{"formula": "the gas-phase reaction Cu(acac)(NCMe) → Cu(acac) + MeCN", "case": "NCMe: acetonitrile, acac: acetylacetonato", "xc": "a collision-limit estimate on CCSD(T)//PBE0-D3(BJ)", "remark": "not checked against measurements", "upper bound on log10(k∞/s⁻¹) at 200 °C": 3.6, "upper bound on log10(k∞/s⁻¹) at 300 °C": 5.8, "upper bound on log10(k∞/s⁻¹) at 400 °C": 7.4}
{"formula": "MnP-type PdSi", "sg": "Pnma", "xc": "rev-vdW-DF2", "highest phonon wavenumber, LO-TO splitting not included [cm^-1]": 360, "zero-point energy [eV per atom]": 0.038, "phonon entropy at 298 K per mole of formula units [J/(mol K)]": 59.0}
{"formula": "gas-phase reaction BiF3 + NH3 → BiF2(NH2) + HF", "xc": "PBE0-D3(BJ)", "remark": "not checked against measurements", "298 K reaction enthalpy [kJ mol⁻¹]": 53.8, "entropy of reaction at 298 K and 1 bar [J/(mol K)]": 13}
{"formula": "TiO2 anatase", "case": "(101) thin film, +0.5% in-plane biaxial strain, C2/m, in the ideal anatase cell setting", "xc": "LDA", "remark": "the same calculation in r2SCAN+rVV10 missed its lab check; r2SCAN+rVV10 missed a lab check of how strain shifts anatase's soft mode", "soft-mode frequency (E ∥ a) [cm^-1]": 248, "soft phonon frequency for polarization along b [cm^-1]": 230, "soft phonon frequency for polarization along c [cm^-1]": 343, "relative weight of the soft mode in the phonon part of the permittivity (E ∥ a)": 0.74, "proportion of the ionic dielectric response along b arising from the soft phonon": 0.80, "Δε_soft/ε_ion along c": 1}
{"formula": "Al(C2H5)F2* on Al/Co-terminated CoAl(110)", "xc": "detailed balance with unit sticking on rev-vdW-DF2", "remark": "this method missed its lab check on binding energies", "common logarithm of the desorption rate coefficient k_des in s⁻¹ at 200 °C": -0.1, "common logarithm of the desorption rate coefficient k_des in s⁻¹ at 300 °C": 3.0, "common logarithm of the desorption rate coefficient k_des in s⁻¹ at 400 °C": 5.2}
{"formula": "(NH2 + H)/Si(100)-(2×1) with one pair on every dimer and all pairs oriented alike along the row", "case": "gain peak (mostly the Si-H stretch of SiH bonded to three Si; the lower in wavenumber of 2 such) in the infrared difference spectrum (after less before, reacting groups only, field normal to the surface, 20 cm-1 line width) of the step N-H* + MoO2Cl2 → N-MoO2Cl* + HCl, supercell cross-section 1.2 nm²", "xc": "r2SCAN+rVV10", "remark": "not checked against measurements; this method's intensities are noisy on Si and Ge, and weak ones by twofold or more; the product may have lower forms", "gain in integrated IR intensity per cell, taken as that of one line of matching height [km/mol]": 12}
{"formula": "quartz (SiO2)", "sg": "P3221", "case": "pair made of a Ge-for-Si substitution and a H interstitial, charge -1, C1 symmetry, local vibrational mode: the 2nd highest of 2, a bend or wag of H across its bond to O, in a phonon gap", "xc": "r²SCAN", "remark": "its lab check passed, but had no case like this; the structure may be metastable in r2SCAN", "¹⁶O → ¹⁸O isotope shift of the harmonic frequency for an O atom 0.98 Å from the defect H atom [cm^-1]": -17.8}
{"formula": "aqueous cleavage of the Si-O bond of Si(CH2SiH3)(OH)2-OSiH3 (a cluster model of a low-k film or a silane's monolayer) by F⁻", "case": "explicit solvation by 3 further H2O, 1 mol dm⁻³ etchant, by an associative mechanism", "xc": "ωB97M-V/SMD//B3LYP-D4", "remark": "this method missed its lab check; the change with temperature is unreliable", "Gibbs energy of activation at 80 °C taken as the largest increase from the reactants or any preceding minimum [kJ mol⁻¹]": 77.4, "log10(k_Eyring/s⁻¹) per bond at 80 °C with 1 mol/L etchant": 1.4}